DFT results

the study of adsorption in HSE06 (starting from r2SCAN's structures) gives a (010)-oriented surface of CuZnGeO₄ in P2₁/c, #14 a ΔE_ads(OH) at the HSE06 level of 1.56 eV.
the study of adsorption in HSE06 (starting from r2SCAN's structures) predicts that a (011̄2)-oriented surface of NiHfW₃O₁₂ in R3̄, #148 (slab: large) has a ΔE_ads(OH) at the HSE06 level of 1.55 eV.
the study of adsorption in HSE06 (starting from r2SCAN's structures) gives a (130)-oriented surface of CaFe₂O₄ in Cmcm, #63 a ΔE_ads(OH) at the HSE06 level of 1.42 eV.
the study of adsorption in HSE06 (starting from r2SCAN's structures) gives a (011)-oriented surface of Sc₃InO₆ in Pcca, #54 a ΔE_ads(OH) at the HSE06 level of 1.14 eV.
the study of adsorption in HSE06 (starting from r2SCAN's structures) gives a (101̄)-oriented surface of GaAlO₃ in P2/c, #13 (slab: large) a ΔE_ads(OH) at the HSE06 level of 1.48 eV.
the study of adsorption in HSE06 (starting from r2SCAN's structures) gives the (0001) surface of Ni5Sb4O15 in P-3 (slab: large) a ΔE_ads(OH) at the HSE06 level of 1.46 eV.
the study of adsorption in HSE06 (starting from r2SCAN's structures) gives a (010)-oriented surface of columbite-type ZnV₂O₆ a ΔE_ads(OH) at the HSE06 level of 2.22 eV.
the study of adsorption in HSE06 (starting from r2SCAN's structures) gives a (012̄)-oriented surface of Mn₂TiO₅ in P1̄, #2 a ΔE_ads(OH) at the HSE06 level of 0.04 eV.
the study of adsorption in HSE06 (starting from r2SCAN's structures) predicts that a (100)-oriented surface of FeGa₃O₆ in P1̄, #2 (slab: large) has a ΔE_ads(OH) at the HSE06 level of 2.38 eV.
the study of adsorption in HSE06 (starting from r2SCAN's structures) predicts that the (11-26) surface of AgSbO3 in R-3c (slab: large) has a ΔE_ads(OH) at the HSE06 level of -0.01 eV.
the study of adsorption in HSE06 (starting from r2SCAN's structures) predicts that a (110)-oriented surface of Cu₈PdO₉ in C2/c, #15 (slab: large) has a ΔE_ads(OH) at the HSE06 level of 0.65 eV.
the study of adsorption in HSE06 (starting from r2SCAN's structures) gives the (10-1) surface of Bi2O3 in C2 (slab: large) a ΔE_ads(OH) at the HSE06 level of 1.87 eV.